{"formula": "O vacancy near the interface of a-Al2O3 on In2O3(001) in the bixbyite (Ia-3) structure", "case": "depth into In2O3 (bixbyite) from interface 1: 7.3 Å", "xc": "TASK", "remark": "one site in one model; the same calculation in HSE06 missed its lab check", "(+2/+1) charge-transition level measured from the valence-band top of bixbyite In2O3 [eV]": 2.30, "(+1/0) charge-transition level measured from the valence-band top of bixbyite In2O3 [eV]": 2.22}